Calculated properties

Mn diffusing along the Cu(111)/TiN(111) CSL interface (N termination), 4:3 coincidence cell, rotation angle 30°, TiN strained by -2.4% and -2.4% by DFT-PBEsol (remark: the same calculation in r2SCAN missed its lab check; an idealized interface) -> migration energy of the Mn–vacancy pair on Cu sites along [-101] 1.06 eV, migration energy of the Mn–vacancy pair on Cu sites along [1-21] 1.06 eV
H2O adsorbate on the clean (111) surface of copper, molecularly adsorbed at 1.14 per nm² by r2SCAN+rVV10 -> adsorbate charge state from Bader charge analysis (net charge, electron gain negative) 0.02 e, Δφ upon adsorption -0.57 eV
rutile-phase TiO2, (100) epitaxial film at a biaxial misfit strain of 0%, I212121 phase by DFT-PBEsol (remark: not checked against measurements; its symmetry isn't settled) -> energy cost of straining the stress-free cell 0.0 meV per formula unit, average biaxial stress (+ tensile, − compressive) 0.0 GPa
one iron atom on free-standing monolayer 1H-WS2 with a vacancy of one tungsten and three of its sulfur neighbours (cut from the upper face), adsorption minimum, atom coming from beneath the sheet by r2SCAN+rVV10 (remark: this method missed its lab check) -> signed height from the midplane of the layer, positive above -0.21 angstrom